Simulation summary

Q: What does TASK give for a neutral As monovacancy (V_As) (next to 4 Al) in GaAl3PAs3 (Pmm2) (32-atom cell)?
A: The total spin magnetic moment of the cell is 0.988 μ_B and the maximum atom-resolved spin moment is 0.118 μ_B.

Q: What does DFT-HSE06 give for a neutral Al antisite on the P site (Al_P) (next to 4 Ga) in Ga3AlP3Sb (Amm2) (32-atom cell, from the pure elements) (remark: doubtful: it includes the strain energy of another functional's geometry)?
A: The defect formation enthalpy ΔHf is 2.72 eV.

Q: What does DFT-r2SCAN give for the (11-20) surface of Lu2Te3 (R-3) (7.3 Å film)?
A: The surface energy σ is 0.53 J/m^2.

Q: What does MVS give for an isolated sheet of GeSe (R-3m) (3 layers)?
A: The orientationally averaged effective hole mass (harmonic average) is 0.461 m0.

Task: estimate the DFT-HSE06 result for chalcopyrite CdSiSb2(110) surface (9.0 Å film).
Answer: theoretical lowest direct band-gap energy E_dir 0.893 eV

Task: estimate the MACE-MPA-0 (machine-learned potential) result for Ac4Cu4O4SeS3 (I4mm).
Answer: transverse acoustic velocity vT in polycrystalline form 2.109 km s⁻¹ and elastic-constant Debye temperature TD 262.2 K

Q: What does DFT-r2SCAN give for Cr at the vanadium position (Cr_V) in VCo3 (Pm-3m) (1 in 8)?
A: The substitution energy E_sub is 1.29 eV.

Task: estimate the DFT-HSE06 result for ScGaO3 (P63cm).
Answer: formation energy from the elements -2.89 eV/atom

Q: What does DFT-r2SCAN give for Sc4Co (I4/m)?
A: The volume per atom is 21.0 Å³ per atom.

Q: What does DFT-r2SCAN give for Cl substituting for Te (site 1 of 3) in Zr5Te6 (P-3m1) (1 in 18)?
A: The substitution energy E_sub is -0.20 eV.

Q: What does PET-OMat-S (machine-learned potential) give for Bi substituting for Pt in 1T-PtSe2 (P-3m1) (1 in 9) (remark: doubtful: it includes the strain energy of another functional's geometry)?
A: The substitution energy E_sub is 1.31 eV.

Q: What does HSEsol give for a film with its surfaces parallel to the (101) planes of V8Pt (about 11 Å thick ({310} on the underlying cubic axes)) (remark: doubtful: this k-mesh is coarse for a metal)?
A: The vacuum work function is 3.80 eV.